DFT results

W (110) (Im-3m) on CdCN2 (01-12) (R-3m) / r²SCAN+rVV10 with HSE06 band edges (remark: this method failed a lab check: a barrier's change between two metals on one substrate) / electron barrier: 0.92 eV / hole barrier: 2.68 eV
C2/m TaAs2(10-1) on I41/a BaAu2O4(112) / r²SCAN+rVV10 (remark: this method failed a lab check: work of separation) / work of separation: 2.42 J/m²
a-SiO2/largely crystalline HfO2 stack with a dipole layer of 75% P/25% Ba oxide / r²SCAN with HSE06's opening (remark: a learned potential made the glass) / calculated slab gap: 4.891 eV
BaTiO3 (110) (P4mm) with a SrF2 (110) (Fm-3m) overlayer / r²SCAN+rVV10 with HSE06 band edges / valence offset (film less substrate): -3.11 eV / conduction offset (film less substrate): 2.68 eV